Calculated properties

When orthorhombic TiZr2 (space group #62) is calculated with DFT-r2SCAN, the Im ε_inter at ħω = 0.5 eV is 71, the Im ε_inter at ħω = 0.75 eV is 75, the Im ε_inter at ħω = 1 eV is 64, the Im ε_inter at ħω = 1.25 eV is 40, the Im ε_inter at ħω = 1.5 eV is 34 and the Im ε_inter at ħω = 2 eV is 29.
When Sr4Ag3Zn (space group Pmm2) is calculated with DFT-r2SCAN, the Im ε_inter at ħω = 0.5 eV is 71, the Im ε_inter at ħω = 0.75 eV is 45, the Im ε_inter at ħω = 1 eV is 27, the Im ε_inter at ħω = 1.25 eV is 20, the Im ε_inter at ħω = 1.5 eV is 12 and the Im ε_inter at ħω = 2 eV is 9.2.
We ran DFT-r2SCAN on rhombohedral ZnPtNi2Sc4 (space group #166) and found that its Im ε_inter at ħω = 0.5 eV is 115, its Im ε_inter at ħω = 0.75 eV is 52, its Im ε_inter at ħω = 1 eV is 26, its Im ε_inter at ħω = 1.25 eV is 14, its Im ε_inter at ħω = 1.5 eV is 10 and its Im ε_inter at ħω = 2 eV is 9.1.
We ran DFT-r2SCAN on tetragonal InAu2Ca5 (space group #140) and found that its Im ε_inter at ħω = 0.5 eV is 78, its Im ε_inter at ħω = 0.75 eV is 41, its Im ε_inter at ħω = 1 eV is 30, its Im ε_inter at ħω = 1.25 eV is 26, its Im ε_inter at ħω = 1.5 eV is 19 and its Im ε_inter at ħω = 2 eV is 11.